Crystal	Symmetry	System	Method	Result
LuBiO3 (11-1) surface	C2/c, monoclinic	outermost layer O, subsurface BiO2, from the bulk band edges	HSE06	E_vac − E_CBM 3.1 eV
Ca2GaMoO6	P21/c	(001) surface, ending in half a plane of Ca2O2 over 2 O	r²SCAN+U	surface formation energy 1.4 J/m^2
RuGa2	Fddd, orthorhombic	Ge_Ga, in the growth that favours it most	r²SCAN with HSE06 band edges	defect formation energy E^f for a mid-gap Fermi level 0.49 eV
Tl6TeO6 (10-11) surface	R-3, rhombohedral	outermost layer Tl, subsurface TlO, from the bulk band edges	HSE06	E_vac − E_CBM 2.6 eV